* MgGa2Te2Se2 [C2]: GGA-PBEsol density 4.852 g/cm³, mean distance to the nearest neighbour 2.511 Å, lattice constant a 8.280 Å, lattice constant b 11.11 Å, lattice constant c 5.871 Å, β of the conventional cell 133.0 °
* tetragonal AgAl2BaSi [I4mm]: r2SCAN meta-GGA density 4.887 g/cm³, mean distance to the nearest neighbour 2.791 Å, lattice constant a 4.376 Å, lattice constant c 11.61 Å, mean distance from the Al site to its 4 nearest neighbours 2.662 Å